Formula & Space group & Case & Method & Result \\
\hline
CaLaAsTe & P4/mmm & - & PBEsol & bulk modulus 55 GPa \\
Ba$_3$Zr$_2$O$_6$ & I4/mmm & - & r2SCAN & shear modulus 61 GPa; Young's modulus 152 GPa \\
InMo2O4 & P-1 & - & r2SCAN & bulk modulus 50 GPa \\
ThRh$_2$As & Pnma & - & HSE06 & calculated band gap 0.00 eV \\
Mg$_3$ZnSb$_2$N$_6$ (001) surface & P2$_1$ & - & r²SCAN+rVV10 & ionization energy 5.38 eV \\
Ca$_2$TiO$_4$ (101) surface & Pbam & - & r2SCAN & surface energy 0.92 J/m² \\
Hf$_2$Pt$_3$In$_2$ & I4/mmm & - & r2SCAN & formation energy -0.79 eV per atom \\
Ti$_2$Mo$_2$GaC$_3$ & P6$_3$/mmc & - & r2SCAN & density 7.06 g/cm³; energy above competing phases -14 meV/atom; cohesive energy 6.42 eV/atom; states at Fermi level 0.28 per eV per atom \\
Ca13Cd4O17 & P4/mmm & - & r2SCAN & shear modulus 63 GPa; Young's modulus 157 GPa \\
Sc3Zr4Ir4Cu3Sn3Sb4 & C2 & (102) surface & r2SCAN & surface energy 1.67 J/m² \\
Li$_2$BaMg$_2$GeTe$_2$ (10$\bar{1}$4) surface & R$\bar{3}$m & - & r²SCAN+rVV10 & ionization energy 3.35 eV \\
LiMg$_4$SbTe$_3$ & R3m & - & HSE06 & calculated least direct gap 2.54 eV; calculated band gap with spin-orbit coupling 2.32 eV \\
KScIr$_5$Ge$_2$ & P4/mmm & - & r2SCAN & shear modulus 54 GPa; Young's modulus 129 GPa \\
CuAlCr$_4$Te$_8$ & F$\bar{4}$3m & - & r2SCAN & shear modulus 29 GPa; Young's modulus 75 GPa \\
Y$_{12}$ZrPd$_{12}$Sn$_{11}$ & Amm2 & point defect H$_{\mathrm{i}}$ & r2SCAN & binding energy of one added H atom 0.78 eV; volume that one added H atom takes up 0.7 Å³; change of the cell's net moment with one H atom added 0.92 μB \\
Zr(TeO$_3$)$_2$ & P2$_1$/c & - & r2SCAN & magnetic moment 0.00 μB per atom \\
CeCuSb & P6$_3$/mmc & - & r2SCAN & formation energy -0.87 eV per atom \\
diarsenic trisulfide (As$_4$S$_6$) & Fd$\bar{3}$m & (100) facet & r²SCAN+rVV10 & surface energy 0.10 J/m² \\
La$_3$MnSi$_5$ & P$\bar{6}$2m & point defect V$_{\mathrm{Mn}}^{0}$ & r2SCAN & change of the net moment by a vacancy -2.95 μB \\
YInTe$_2$ & R$\bar{3}$m & - & HSE06 & calculated band gap 0.41 eV \\
CsSeS & P-1 & - & LDA & magnetic moment 0.00 μB per atom \\
Li$_2$Ag$_8$Pb$_5$Mg$_5$S$_{20}$ & I$\bar{4}$ & - & r2SCAN & volume 19.9 Å³ per atom \\
Pb2ZnTeF4 & Pmn21 & - & r2SCAN & calculated band gap 2.29 eV \\
NaTaSe$_2$ & P$\bar{6}$m2 & - & r²SCAN+rVV10 & volume 20.0 Å³ per atom \\
ScAl7O12 & R3c & - & r2SCAN & bulk modulus 242 GPa \\
Sc$_2$Co$_3$Ga & P6$_3$/mmc & - & PBEsol & shear modulus 65 GPa; Young's modulus 170 GPa \\
K$_2$MoTe$_2$ (010) surface & Cmce & - & r2SCAN & surface energy 0.14 J/m² \\
Ge$_5$Te$_4$S & Imm2 & - & HSE06 & calculated band gap 0.55 eV \\
CsLa$_{12}$Zn$_6$Ge$_5$AsO$_{13}$ & P2/m & - & r2SCAN & volume 20.1 Å³ per atom \\
Sr$_3$ThHf$_2$N$_6$ & C2/m & - & r2SCAN & formation energy -1.53 eV per atom \\
TaVO$_5$ & Pnma & - & G₀W₀@r²SCAN & calculated excess of the least direct gap over the band gap by G0W0, before the exciton 0.03 eV \\
Nb35ReN18 & Cm & - & r2SCAN & density 8.46 g/cm³; energy above competing phases 32 meV/atom; cohesive energy 6.92 eV/atom; states at Fermi level 0.39 per eV per atom \\